Computed values

* manganese diffusion along the Σ11 (113)[1-10] symmetric tilt grain boundary in face-centered cubic copper: RPBE (remark: the same calculation in r2SCAN missed its lab check) excess energy of Mn on a substitutional site over the most favorable Mn configuration there 0.00 eV, substitutional manganese–copper vacancy pair energy relative to the most stable manganese state there 0.74 eV
* CuBe (Pm-3m), (112) antiphase boundary, rigid-body shift (1/2)[11-1]: PBEsol on r2SCAN geometries (remark: the same calculation in r2SCAN missed its lab check) planar fault energy 369 mJ/m²
* H2 on Al/Sc-terminated Al3Sc(111) with 13.8 preadsorbed Al atoms/nm², supercell area of 1.16 nm²: RPBE//rev-vdW-DF2 (remark: the same calculation in rev-vdW-DF2 missed its lab check on clean surfaces; it binds differently on the clean surface) change in adsorption energy relative to the clean surface (positive = weaker binding) 0.09 eV
* a-InGaZnO (In:Ga:Zn = 1:3:2), 36 Ga atoms, no defects, quench #3: r2SCAN with semicore states (remark: such values missed their lab check; a learned potential made the glass) mean absolute ⁷¹Ga quadrupolar coupling constant C_Q over all sites 19.6 MHz, ⟨abs(C_Q)⟩ of ⁷¹Ga over the 22 sites with 4 Ga–O bonds each 20.6 MHz, ⟨abs(C_Q)⟩ of ⁷¹Ga over the 14 sites with 5 Ga–O bonds each 18.0 MHz